First-principles data

monoclinic As₄HfNi₃PdZr₂ (No. 6) was studied in r2SCAN, where its mean Bader charge on hafnium atoms equals 1.64 e, its mean Bader charge on zirconium atoms equals 1.65 e, its mean Bader charge on nickel atoms equals -0.22 e, its mean Bader charge on palladium atoms equals -0.43 e and its mean Bader charge on arsenic atoms equals -0.96 e. Within r2SCAN, RbTbO2 (R-3m) is found to have a mean Bader charge on rubidium atoms of 0.81 e, a mean Bader charge on terbium atoms of 2.12 e and a mean Bader charge on oxygen atoms of -1.46 e.